DFT results

B2GP-PLYP-D3(BJ)//ωB97X-D3(BJ) gives the gas-phase dissociative electron attachment e⁻ + Hdmap → CH3CH(CH2)OH⁻ + NMe2 (parent molecule: 1-dimethylamino-2-propanol) (remark: not checked against measurements) a thermochemical threshold energy at 0 K of 2.81 eV.

RPBE//rev-vdW-DF2 predicts that the reaction MoCp2Cl2* + Al(CH3)2* → MoCp2Cl* + Al(CH3)2Cl* on Mo(110) (remark: only an estimate, as no saddle converged) has an activation barrier from the separately adsorbed reactants of 1.04 eV.

PBE0-D3(BJ) gives the gas-phase reaction ScCl3(OH2) → ScCl3 + H2O (remark: not checked against measurements) a bond dissociation enthalpy at 298 K of 117.2 kJ/mol and a reaction entropy at 298 K and 1 bar of 122 J/(mol K).

CCSD(T)//ωB97X-D3(BJ) predicts that the gas-phase dissociation tBuBr → CH3CBr(CH2)CH3 + H (parent molecule: tert-butyl bromide) (remark: not checked against measurements) has a bond dissociation energy at 0 K of 4.24 eV.

CCSD(T)//ωB97X-D3(BJ) predicts that gaseous IrMe2 (name: dimethyliridium) (remark: not checked against measurements; a ground state's spin is unsure) has an adiabatic electron affinity of 1.18 eV and an anion vertical detachment energy of 1.14 eV.

r2SCAN predicts that an In atom (neighbours O at 2.03, 2.05, 2.09, 2.18 and 2.30 Å; nearest metal In at 3.13 Å; 3.71 Å from the defect) at an O vacancy (charge +1; the missing O was bonded to 1 In and 2 Zn; nearest metals Zn at 1.8 Å, In at 2.1 Å, Zn at 2.5 Å, In at 3.5 Å and In at 3.5 Å) in amorphous ternary oxide containing indium and zinc in a mole ratio of 2 to 1 (remark: a learned potential made the glass; this form is never the stable one in HSE06) has a net s spin on the atom (in its PAW sphere) of -0.001 electrons, a net p spin on the atom (in its PAW sphere) of -0.001 electrons and a net d spin on the atom (in its PAW sphere) of 0.000 electrons.

PBEsol gives a step kink (step edge ∥ [011]) on the (100) surface of cubic Ni in Fm-3m, cubic (averaged over nickel atoms having 7 neighbors within a 2.94 Å radius, from high-index (11 -2 1) without reconstruction, 7.3 Å between kinks, terraces of width 9.0 Å) an outward displacement from the bulk site (normal to the vicinal surface) of -0.12 Å, a mean change in its bond lengths from the bulk of -2.0 %, a centre of its occupied d states (relative to the Fermi level) of -1.67 eV and an atomic magnetic moment of 0.75 μB.

r2SCAN gives As on Al's site in ScAl7N8 in Cm (an ordered alloy, on the 2a site with 4 N neighbours at a mean 1.91 Å) a unpaired electrons (charge +2) of 0.0, a unpaired electrons (charge 0) of 0.0, a unpaired electrons (charge -2) of 0.0, a unpaired electrons (charge -3) of 1, a unpaired electrons (charge -4) of 0.0 and a local moment on the As atom (charge -3, in its PAW sphere) of 0.30 μB.